Calculated properties

Compound & Symmetry & Case & Theory & net spin moment [μB/atom] \\
\hline
MnPdGe & P-62m, #189 & (10-10) surface plane, t_film = 16.0 Å & LDA & 1.10 \\